According to rev-vdW-DF2, Mo3HfS8 [P-6m2] has a cell volume per atom of 19 Å³ per atom.